{"compound": "Zr3O", "space_group": "P6322", "system": "W substituting for Zr, 1 in 18", "method": "DFT-PBEsol", "a [Å]": 5.549, "c-axis lattice parameter [Å]": 5.138, "average of the 2 shortest interatomic distances from the doping site [Å]": 2.168, "atomic volume change ΔΩ/Ω_0 [%]": -1.806}
{"compound": "LaLuO3", "space_group": "Pnma", "system": "(100) surface, 11.8 Å film", "method": "DFT-PBE", "remark": "doubtful: it includes the strain energy of another functional's geometry", "γ_surf [J/m^2]": 0.99}
{"compound": "Hf4Al2CN", "space_group": "#164", "method": "DFT-PBEsol", "near-Fermi-level density of states (DOS, window half-width ≈ 0.4 eV) [states/eV per atom]": 0.339}
{"compound": "In3Sn", "space_group": "#8", "system": "(0 1 0) facet, 8.3 Å film", "method": "DFT-PBEsol", "work function φ [eV]": 4.17}
{"compound": "Ga2Sc2PN3", "space_group": "#139", "method": "DFT-PBE", "mass density [g/cm3]": 4.910, "mean nearest-neighbor separation [Å]": 2.253, "a [Å]": 4.597, "c-axis lattice parameter [Å]": 9.678, "average distance from N to its 6 nearest neighbors [Å]": 2.317, "average distance from P to its 6 nearest neighbors [Å]": 2.422}
{"compound": "elemental tantalum", "space_group": "#229", "system": "substitutional Au dopant (Au_{Ta}), 1 in 32", "method": "DFT-PBE", "near-Fermi-level density of states (DOS, window half-width ≈ 0.4 eV) [states/eV per atom]": 1.176}
{"compound": "Sn3PtSe8", "space_group": "P2/m", "method": "DFT-PBEsol", "theoretical E_gap (HOMO-LUMO) [eV]": 0.000}
{"compound": "antifluorite Mg2Sn", "space_group": "Fm-3m", "system": "neutral Mg vacancy, 24-atom cell", "method": "SCAN", "near-Fermi-level density of states (DOS, window half-width ≈ 0.4 eV) [states/eV per atom]": 0.235}